Calculated properties

Formula & Symmetry & System & Functional & Remark & Result \\
\hline
K2Y4Cu4Se9 & C2/m & (001) slab, terminated by Se over Y, from the bulk band edges & HSE06 & - & IP 5.53 eV \\
ZrNbO4 & C2/m & (001) slab, terminated by O over NbO2, from the bulk band edges & r2SCAN & - & IP 3.09 eV \\
sulvanite Cu3VS4 & P-43m & interstitial Cu & r2SCAN with HSE06 band edges & - & E(0/+1) - E_VBM 1.40 eV; E_CBM - E(0/+1) 0.64 eV \\
HgGa4Sb4Te & R3m & Sb monovacancy, 3a site (0, 0, 0.05), most favorable growth conditions for the defect & r2SCAN+rVV10 with HSE06 band edges & further charges may be stable & defect formation energy at the valence band maximum (q = +1) 1.87 eV; defect formation energy at the valence band maximum (q = 0) 1.75 eV; defect formation energy at the valence band maximum (q = -1) 1.85 eV; defect formation energy at the valence band maximum (q = -2) 2.50 eV; defect formation energy at the valence band maximum (q = -3) 3.46 eV \\
Ti2.25Ta0.75AlC2 & P63/mmc & random alloy & r2SCAN & - & mixing energy -27.1 meV per atom; Ω (regular solution model) -0.289 eV per shared site; mass density 6.36 g cm⁻³; V/V_Vegard − 1 0.1 % \\
ordered InAs0.5P0.5 & I-42d & P on the As site, growth conditions giving the lowest defect formation energy & r2SCAN+rVV10 with HSE06 band edges & - & defect formation energy at mid-gap 0.04 eV \\
α-Al2O3 & - & Ca–Ca defect pair (Ca_Al–Ca_Al) & HSE06 & the host may rearrange around Ca_Al–Ca_Al(+2); shallow levels aren't counted & most positive stable charge state 2 e \\
Bi4V2O11 & P-1 & H interstitial, growth conditions giving the lowest defect formation energy & r2SCAN with HSE06 band edges & - & defect formation energy at mid-gap 0.05 eV \\
Ag2Al2Se3S & C2 & F on Se's site, site 2a at 0 0.71 0, in the growth that favours it most & r2SCAN with HSE06 band edges & - & defect formation energy at the valence band maximum (q = +1) 0.40 eV; defect formation energy at the valence band maximum (q = 0) 2.70 eV; defect formation energy at the valence band maximum (q = -1) 4.07 eV \\
HP2-SiS2 & - & As substituting for Si, crystallographic site 4e, x/a = 0.2, y/b = 0.13, z/c = 0.66 & r2SCAN with HSE06 band edges & - & E(0/+1) - E_VBM 1.69 eV; E_CBM - E(0/+1) 2.17 eV; E(-1/0) - E_VBM 2.13 eV; E_CBM - E(-1/0) 1.73 eV \\
WMo2Se6 & P-6m2 & (0001) slab, terminated by Se over Mo, Se and Se, from the bulk band edges & HSE06 & - & electron affinity (EA) 3.85 eV \\
MgSO4·H2O & C2/c & Cu substituting for Mg & r2SCAN with HSE06 band edges & - & emission FWHM at 300 K for hole capture in charge state -1 0.81 eV \\